Simulation summary

LiGaSiO4 (space group I-4) was studied in GGA-PBE, where its mass per unit volume equals 3.26 g/cm^3, its E_hull (compound itself excluded from the hull) equals 31 meV per atom and its atomisation energy per atom equals 5.38 eV atom⁻¹.
Within r²SCAN, bismuth manganite (space group Pna21) is found to have a mass per unit volume of 8.52 g/cm^3, an atomisation energy per atom of 4.48 eV atom⁻¹ and a D(E_F) of 0.136 per eV per atom. Experimentally, BiMnO3 (perovskite) has a density of 8.43 g/cm³ (from unit-cell volume).
Within r²SCAN, CaCuN (space group P42/mmc) is found to have a mass per unit volume of 4.30 g/cm^3, an E_hull (compound itself excluded from the hull) of -62 meV per atom and an atomisation energy per atom of 4.25 eV atom⁻¹.
Ba2Sr(PO4)2 (space group R-3m) was studied in r²SCAN, where its mass per unit volume equals 4.97 g/cm^3 and its atomisation energy per atom equals 5.87 eV atom⁻¹.
Within r²SCAN, cubic double perovskite Ba2ScOsO6 is found to have a mass per unit volume of 7.41 g/cm^3, an E_hull (compound itself excluded from the hull) of -124 meV per atom and an atomisation energy per atom of 6.12 eV atom⁻¹.
Within r2SCAN+U, Zn4MnO5 (space group P3m1) is found to have a mass per unit volume of 5.44 g/cm^3 and an E_hull (compound itself excluded from the hull) of 8 meV per atom.
W2IrB6 (space group R-3m) was studied in r²SCAN, where its mass per unit volume equals 12.22 g/cm^3, its atomisation energy per atom equals 6.97 eV atom⁻¹ and its D(E_F) equals 0.33 per eV per atom.
Within r²SCAN, TlCrBrCl2 (space group Cmcm) is found to have a mass per unit volume of 4.90 g/cm^3, an E_hull (compound itself excluded from the hull) of -1 meV per atom and an atomisation energy per atom of 3.13 eV atom⁻¹.
Within r²SCAN, K2NaOsO6 (space group Fm-3m) is found to have a mass per unit volume of 4.50 g/cm^3, an E_hull (compound itself excluded from the hull) of 86 meV per atom, an atomisation energy per atom of 4.17 eV atom⁻¹ and a D(E_F) of 0.62 per eV per atom.
Cu3ScS3 (space group P-31c) was studied in r²SCAN, where its mass per unit volume equals 4.85 g/cm^3, its E_hull (compound itself excluded from the hull) equals 10 meV per atom and its atomisation energy per atom equals 4.45 eV atom⁻¹.
Within r²SCAN, Ni2TaGa (space group Fm-3m) is found to have a mass per unit volume of 11.77 g/cm^3, an atomisation energy per atom of 5.39 eV atom⁻¹ and a D(E_F) of 0.476 per eV per atom.
Mn2Rh4AlGe (space group P4/mmm) was studied in r²SCAN, where its mass per unit volume equals 9.46 g/cm^3, its E_hull (compound itself excluded from the hull) equals -21 meV per atom, its atomisation energy per atom equals 5.21 eV atom⁻¹ and its D(E_F) equals 0.14 per eV per atom.